DFT results

Compound	Space group	Functional	Result	experiment
CuAl₃O₅	#164	r2SCAN	formation energy -2.8 eV per atom	-
TiFe₂	#194	r2SCAN	computed band gap 0.0 eV	-
AgF₃	#178	r2SCAN	density 4.86 g/cm³; energy above competing phases 5 meV/atom; cohesive energy 2.51 eV/atom	-
Mo₂CoNiPt₃	#12	r2SCAN	largest atomic moment 2.10 μB; size of the spin polarisation at Fermi level 14 %	-
MnSiN₂	#33	r2SCAN	density 4.31 g/cm³; energy above competing phases 7 meV/atom; cohesive energy 5.41 eV/atom	density = 4.22 g/cm³ (β-NaFeO2 type, directly measured, not X-ray)
CrP2N5	P21/c	HSE06+D3	volume 11 Å³ per atom	-
Ge₃MoO₆	#148	r²SCAN+U	computed band gap 2.8 eV	-
ScGa3N4	Pmc21	r2SCAN	formation energy -0.9 eV per atom	-